Computed values

Within PBEsol on HSE06 geometries, a substitutional Cu impurity at the Si site in sinoite (Si<sub>2</sub>N<sub>2</sub>O) (charge -1, spin 1, about C1 symmetry, nucleus: N with 2 Si at 1.68 to 1.69 Å and 1 Cu at 1.91 Å, 1.91 Å from the atom with the most spin) is found to have an isotropic hyperfine parameter A<sub>iso</sub> of ¹⁴N of 19.7 MHz, a ¹⁴N anisotropic hyperfine constant b (A∥ = a + 2b) of 5.16 MHz, a C<sub>Q</sub>(¹⁴N) of -2.48 MHz and a site spin magnetisation (Voronoi-cell integration) of 0.225 electrons.

Within DD-PBE0 on HSE06 geometries, a Ga vacancy in GaN (charge 0, spin 3/2, about C3v symmetry, nucleus: N with 3 Ga at 1.92 Å, with the most spin, mean of 4 alike) is found to have an isotropic hyperfine parameter A<sub>iso</sub> of ¹⁴N of 11.5 MHz, a ¹⁴N anisotropic hyperfine constant b (A∥ = a + 2b) of 10.2 MHz, a C<sub>Q</sub>(¹⁴N) of 2.86 MHz and a site spin magnetisation (Voronoi-cell integration) of 0.662 electrons.

Within r2SCAN on HSE06 geometries, a pair made of a substitutional P impurity at the Si site and an interstitial H atom in beta-Si<sub>3</sub>N<sub>4</sub> (charge +1, spin 1/2, about C1 symmetry, nucleus: N with 3 Si at 1.73 to 1.74 Å, 2.41 Å from the atom with the most spin) (remark: this charge is never the stable one; in a test radical the isotropic part was over 25% off the all-electron value) is found to have an isotropic hyperfine parameter A<sub>iso</sub> of ¹⁴N of 6.41 MHz and a ¹⁴N anisotropic hyperfine constant b (A∥ = a + 2b) of 3.15 MHz.

A pair made of a substitutional O impurity at the N site and an Al vacancy in AlN (charge -1, spin 1/2, about C1 symmetry, nucleus: N with 4 Al at 1.88 to 1.90 Å, 2.9 Å from the atom with the most spin) was studied in HSE, where its isotropic hyperfine parameter A<sub>iso</sub> of ¹⁴N equals 3.32 MHz, its ¹⁴N anisotropic hyperfine constant b (A∥ = a + 2b) equals 1.76 MHz, its C<sub>Q</sub>(¹⁴N) equals -0.05 MHz, its site spin magnetisation (Voronoi-cell integration) equals 0.029 electrons, its PAW-sphere s spin population of the atom equals 0.002 electrons and its p-orbital spin population in the atom's PAW sphere equals 0.021 electrons.

Within PBEsol on HSE06 geometries, a B self-interstitial in BN (space group F-43m) (charge +2, spin 1/2, about C3v symmetry, nucleus: N with 4 B at 1.54 to 1.58 Å, 3.54 Å from the atom with the most spin, mean of 3 alike) (remark: this charge is never the stable one) is found to have an isotropic hyperfine parameter A<sub>iso</sub> of ¹⁴N of 6.74 MHz, a ¹⁴N anisotropic hyperfine constant b (A∥ = a + 2b) of 0.24 MHz, a C<sub>Q</sub>(¹⁴N) of 0.18 MHz and a site spin magnetisation (Voronoi-cell integration) of 0.005 electrons.

N on Si's site next to interstitial O in diamond cubic Si (space group Fd-3m) (charge 0, spin 1/2, about C1 symmetry, nucleus: N with 3 Si at 1.79 to 1.85 Å, part of the defect, 3.21 Å from the atom with the most spin) was studied in PBEsol on HSE06 geometries, where its isotropic hyperfine parameter A<sub>iso</sub> of ¹⁴N equals 25.3 MHz, its ¹⁴N anisotropic hyperfine constant b (A∥ = a + 2b) equals 1.05 MHz, its C<sub>Q</sub>(¹⁴N) equals -2.47 MHz and its site spin magnetisation (Voronoi-cell integration) equals 0.048 electrons.

A pair made of a substitutional N impurity at the C site and a C vacancy in 3C-SiC (3C polytype, charge 0, spin 1/2, about Cs symmetry, nucleus: N with 3 Si at 1.79 to 1.80 Å, part of the defect, 3.63 Å from the atom with the most spin) was studied in HSE, where its isotropic hyperfine parameter A<sub>iso</sub> of ¹⁴N equals -2.72 MHz, its ¹⁴N anisotropic hyperfine constant b (A∥ = a + 2b) equals -0.20 MHz, its C<sub>Q</sub>(¹⁴N) equals -2.06 MHz, its η<sub>Q</sub> equals 0.02, its site spin magnetisation (Voronoi-cell integration) equals -0.006 electrons and its PAW-sphere s spin population of the atom equals -0.001 electrons.